Simulation summary

compound  case  method  remark  result
Cu-substituted RhAl(110) (one Al replaced in the terminating Al/Rh plane)  -  rev-vdW-DF2  -  h_Cu above the clean-surface top atomic plane -0.01 Å; displacement Δr of Cu from its nominal lattice site 0.01 Å; closest copper–rhodium contact distance 2.63 Å; closest copper–aluminum contact distance 2.91 Å; net charge on copper (Bader partitioning) 0.05 e; greatest distance moved by a host atom 0.08 Å
a-Si3N4 with an areal density of 4.3 per nm² for NH2 and 4.3 per nm² for NH  tricarbonyl(trimethylenemethane)ruthenium adsorbed on a full inhibitor layer of butanoic acid (bound by nPrCOOH + NH2* → C4H7O2* + NH3; 4.3 per nm²), simulation cell cross-section 1.16 nm²  r2SCAN+rVV10  not checked against measurements; one patch of a glass that a learned potential made; the slab has a lower form  molecular ΔE_ads (negative for binding) -0.56 eV
amorphous In-Ga-Zn oxide (In:Ga:Zn = 1:2:1)  Zn atom (bonded to 4 O; 3.67 Å from the defect) at interstitial H (charge -1; as H on metal; nearest metals Zn at 1.6 Å, In at 2.2 Å, Ga at 2.2 Å, Ga at 3.3 Å and Zn at 3.6 Å)  r2SCAN meta-GGA  such values missed their lab check; a learned potential made the glass; usually not the lowest form at this charge; includes a lasting rearrangement of the glass  ⁶⁷Zn NQCC (C_Q) 27.3 MHz; EFG asymmetry parameter η 0.81
Ga-Zn-O in the amorphous phase (Ga:Zn at. ratio 1:2)  Zn atom (bonded to 4 O; 3.47 Å from the defect) at an O vacancy holding one H (charge -1; as H on metal; the missing O was bonded to 2 Ga and 1 Zn; nearest metals Zn at 1.6 Å, Ga at 1.8 Å, Zn at 3.0 Å, Ga at 3.2 Å and Zn at 3.3 Å)  HSE06 on r2SCAN geometries  such values missed their lab check; a learned potential made the glass; metals trap two of the electrons, and in HSE06 such forms are almost never as stable as charge +1  ⁶⁷Zn NQCC (C_Q) 14.3 MHz
bare Cu(111)  surface Cu atom (bonded to 9 Cu; level with the surface's top heavy atom; one of 16 alike)  PBEsol ΔSCF on r2SCAN+rVV10 geometries  -  Cu 2p3/2 binding energy (referenced to the Fermi level, calibrated to one measured line) 932.49 eV; binding energy offset of the copper 2p3/2 photoemission peak from the substrate's own peak -0.32 eV
gas-phase oxidative addition of HCl to Pt(CH3)2(CO)2 to form PtH(CH3)2Cl(CO)2  -  ωB97X-D3(BJ)  the path may end in a higher isomer of the product  molar reaction entropy Δ_rS at T = 298 K and p = 1 bar -142.7 J/(mol K); ΔZPE of reaction 12.3 kJ mol⁻¹
m-HfO2  Co_{Hf}, μ_tot(q = +1) = 2 μB, μ_tot(q = 0) = 3 μB, q = 0 in a metastable atomic configuration  r2SCAN meta-GGA  the same atoms are lower as another defect; the spin is unsure; a lower electronic state was found; such energies were too low in their lab check  vertical transition energy for radiative electron capture, initial charge state +1 3.08 eV
clean Mo(110) surface  tricarbonyl(trimethylenemethane)ruthenium adsorbed on a full inhibitor layer of (dimethylamino)trimethylsilane (bound by SiMe3(NMe2) → SiC5H14N* + ½ H2; 2.0 per nm²), less one molecule per cell,, lateral cell area 1.54 nm², under 10 Pa of gas  transition-state theory on rev-vdW-DF2//r2SCAN+rVV10  not checked against measurements; the adsorbed molecule has taken so much charge that it has all but reacted; with estimated vibrations  log10(equilibrium coverage) of the molecularly adsorbed species at 250 °C, as a fraction of sites and with reactions neglected 0.0